According to HSE06, LaCdB5O10 in P21/c has a calculated E_g^dir of 6.52 eV.
According to HSE06, Ba3MgTiWO9 in P63mc has a calculated E_g^dir of 4.34 eV.
At the HSE06 level, monoclinic Dy2O2(O2) in #12 (remark: 4f levels left out) shows a calculated E_g^dir of 5.92 eV and a calculated energy gap including spin-orbit interaction of 5.65 eV.
At the r2SCAN+rVV10 level, cubic Ca2Ta2O7 in #227 shows a calculated E_g^dir of 2.78 eV.
At the HSE06 level, rhombohedral Ba4Al6O13 in #155 shows a calculated E_g^dir of 5.19 eV.
At the HSE06 level, orthorhombic ScInI6 in #58 shows a calculated E_g^dir of 2.40 eV and a calculated energy gap including spin-orbit interaction of 2.17 eV.
At the HSE06 level, orthorhombic PtGe2O6 in #60 shows a calculated E_g^dir of 3.69 eV and a calculated energy gap including spin-orbit interaction of 3.62 eV.
According to r2SCAN+rVV10, orthorhombic ordered In0.5Ga0.5S in #31 has a calculated E_g^dir of 2.24 eV.
According to HSE06, trigonal LaGeSbO6 in #149 has a calculated E_g^dir of 5.80 eV, a calculated energy gap including spin-orbit interaction of 5.61 eV, a calculated density of 6.00 g/cc and a formation energy with respect to competing phases of -42 meV per atom.
Measurements on SrFeO3 (perovskite, Pm-3m) find a density of 5.488 g/cm³ (from unit-cell volume). According to HSE06, cubic SrFeO3 in #221 has a calculated E_g^dir of 1.37 eV, a calculated density of 5.65 g/cc and a formation energy with respect to competing phases of 43 meV per atom.
According to PBE0, Ta2VO6 in P42/mnm has a calculated E_g^dir of 2.37 eV, a calculated density of 8.11 g/cc and a formation energy with respect to competing phases of -46 meV per atom.
At the HSE06 level, rhombohedral Sr2ZnO2Se in #160 shows a calculated E_g^dir of 3.36 eV and a calculated energy gap including spin-orbit interaction of 3.22 eV.
At the r2SCAN level, triclinic K5Mn2O8(O2)2 in #2 shows a calculated E_g^dir of 0.34 eV.
According to HSE06, rhombohedral Mg3Te2I2 in #166 has a calculated E_g^dir of 2.59 eV.
According to r2SCANh, orthorhombic SrTe2O7 in #19 has a calculated E_g^dir of 3.31 eV, a calculated density of 5.12 g/cc and a formation energy with respect to competing phases of 48 meV per atom.
At the r2SCAN+rVV10 level, monoclinic CsCuTeS7 in #5 shows a calculated E_g^dir of 1.06 eV.
According to HSE06, tetragonal MgP2 in #92 has a calculated E_g^dir of 2.23 eV.
According to HSE06, tetragonal BeSiAs2 in #115 has a calculated E_g^dir of 1.59 eV and a calculated energy gap including spin-orbit interaction of 1.22 eV.
At the HSEsol level, triclinic Ag8HgCdIn7AsTe7S7 in #1 (without spin polarization) shows a calculated E_g^dir of 1.19 eV and a calculated density of 5.81 g/cc.
At the HSE06 level, trigonal BaZrTeO6 in #149 shows a calculated E_g^dir of 4.41 eV.
According to HSE06, CaP2O6 in C2/c has a calculated E_g^dir of 7.76 eV.
According to HSE06, trigonal Be2MnN2 in #164 has a calculated E_g^dir of 3.41 eV.
At the HSE06 level, monoclinic RbKTiO2(O2) in #9 shows a calculated E_g^dir of 5.00 eV, a calculated energy gap including spin-orbit interaction of 4.94 eV, a calculated density of 3.58 g/cc and a formation energy with respect to competing phases of 40 meV per atom.
At the r2SCAN level, monoclinic Be2SnSiAs4 in #7 shows a calculated E_g^dir of 0.93 eV.
At the HSE06 level, orthorhombic Ba2CdAs2 in #62 shows a calculated E_g^dir of 0.91 eV.
At the HSE06 level, Ba2SrTi2O7 in I4/mmm shows a calculated E_g^dir of 3.61 eV.
According to HSE06, (As4S5)(S8)3 in P1 has a calculated E_g^dir of 3.13 eV.
At the HSE06 level, cubic Bi4Si3S12 in #220 shows a calculated E_g^dir of 2.54 eV and a calculated energy gap including spin-orbit interaction of 1.84 eV.
At the r2SCAN+U level, rhombohedral Ni10Co5O16 in #166 shows a calculated E_g^dir of 2.33 eV.
At the r2SCAN level, triclinic Hf4Zr16O37S in #1 shows a calculated E_g^dir of 1.11 eV.
At the HSE06 level, rhombohedral Y6MoH6O6 in #148 shows a calculated E_g^dir of 1.32 eV.
Experiment gives ZnO (P63mc) a band gap of 3.2 eV (bulk). At the HSE06 level, wurtzite ZnO in P63mc shows a calculated E_g^dir of 2.52 eV.